h-BN-like AlN with 27.1% Sc substitution on the cation sublattice, layers constrained to be planar, clamped to the wurtzite phase's (0001) plane at 0% biaxial strain, one quasi-random Al35Sc13N48 cell by r²SCAN (remark: the same calculation in HSE06 missed its lab check) => computed band-gap energy (counting any defect levels) 2.01 eV
polar orthorhombic (Pca21) Hf0.5Zr0.5O2 with Sc on 6.25% of the cation sites and compensating vacancies on 1.56% of the O sites, (111) film at +3% biaxial strain, one quasi-random Hf15Zr15Sc2O63 cell, uniform polarization reversal with the polar and spacer layers swapping roles by HSE06 on r2SCAN+rVV10 geometries (remark: the band's highest image may be no saddle) => computed band-gap energy (at the transition state) 5.19 eV
I5 Ta1 [Pnma, orthorhombic] by optB88-vdW//rev-vdW-DF2 (remark: on a k-mesh that can miss the band edges) => computed band-gap energy 1.02 eV
B3-type AlN with In at 50% cation-site occupancy, stress-free, one quasi-random Al24In24N48 cell by GGA-PBEsol (remark: the same calculation in HSE06 missed its lab check) => computed band-gap energy (counting any defect levels) 1.15 eV
HfO2:Al,Nb (12.5 and 12.5 cat%, respectively) in the monoclinic P21/c phase, stress-free, one quasi-random Hf24Al4Nb4O64 cell by HSE06 on r2SCAN+rVV10 geometries (remark: not checked against measurements) => computed band-gap energy (counting any defect levels) 4.36 eV
cubic zinc-blende AlN with 16.7% of the cations substituted by Mg and 16.7% by Ti, stress-free, one quasi-random Al32Mg8Ti8N48 cell by HSE06 on r2SCAN+rVV10 geometries (remark: this method missed its lab check) => computed band-gap energy (counting any defect levels) 2.94 eV
antipolar orthorhombic (Pbca) ZrO2 with Ge on 12.5% of the cation sites, with the dopants clustered on neighbouring sites, stress-free, Zr28Ge4O64 cell by HSE06 on r2SCAN+rVV10 geometries (remark: not checked against measurements) => computed band-gap energy (counting any defect levels) 5.05 eV
layered hexagonal (held flat) ZnO, stress-free by LDA (remark: the same calculation in HSE06 missed its lab check) => computed band-gap energy 1.07 eV
polar orthorhombic (Pca21) ZrO2 with La on 12.5% of the cation sites and compensating vacancies on 3.12% of the O sites, stress-free, one quasi-random Zr28La4O62 cell by r2SCAN+rVV10 (remark: not checked against measurements; the polar phase is strongly distorted) => computed band-gap energy (counting any defect levels) 4.05 eV
non-polar orthorhombic (Pbcn) Hf0.5Zr0.5O2 with Ga on 12.5% of the cation sites and Nb on 12.5% of the cation sites, stress-free, one quasi-random Hf12Zr12Ga4Nb4O64 cell by r2SCAN+rVV10 (remark: not checked against measurements) => computed band-gap energy (counting any defect levels) 3.71 eV
antipolar orthorhombic (Pbca) HfO2 with Sc on 18.8% of the cation sites and compensating vacancies on 4.69% of the O sites, stress-free, one quasi-random Hf26Sc6O61 cell by HSE06 on r2SCAN+rVV10 geometries (remark: not checked against measurements) => computed band-gap energy (counting any defect levels) 5.43 eV
strontium-doped ZrO2, monoclinic P21/c polymorph, 6.25% cation-site substitution, 3.12% of O sites vacant as compensation, clamped to the polar phase's (001) plane at +2% biaxial strain, in its own lowest orientation, one quasi-random Zr30Sr2O62 cell by r2SCAN+rVV10 (remark: not checked against measurements; the monoclinic phase is strongly distorted) => computed band-gap energy (counting any defect levels) 3.85 eV
polar orthorhombic (Pca21) Hf0.5Zr0.5O2, (001) film at -1% biaxial strain, one quasi-random Hf16Zr16O64 cell, uniform polarization reversal with the polar and spacer layers swapping roles by HSE06 on r2SCAN+rVV10 geometries => computed band-gap energy (at the transition state) 6.05 eV
beryllium-doped HfO2, monoclinic P21/c polymorph, 3.12% cation-site substitution, 1.56% of O sites vacant as compensation, clamped to the polar phase's (111) plane at +2% biaxial strain, in its own lowest orientation, one quasi-random Hf31BeO63 cell by GGA-PBEsol (remark: not checked against measurements) => computed band-gap energy (counting any defect levels) 3.74 eV
TiO2 (anatase, 8 f.u.) with Ti partially replaced by 1 Y and 1 V, lowest arrangement found, stress-free, space group Cm by HSE06 on r2SCAN+rVV10 geometries (remark: not checked against measurements; functionals give different space groups) => computed band-gap energy 3.24 eV
monoclinic (P21/c) ZrO2 with Ta on 3.12% of the cation sites and N on 1.56% of the anion sites, stress-free, one quasi-random Zr31TaO63N cell by HSE06 on r2SCAN+rVV10 geometries (remark: not checked against measurements) => computed band-gap energy (counting any defect levels) 4.79 eV